Calculated properties

A neutral Sb atom on N's site in H-covered AlN(0001) (H on three top atoms in four, 1.00 nm² cell) was studied in rev-vdW-DF2//r2SCAN+rVV10 (remark: r2SCAN+rVV10 missed its lab check; includes a rearrangement of the surface; other bonds change too), where its segregation energy from the sixth atomic layer to the second atomic layer (negative if favourable) equals -6.13 eV.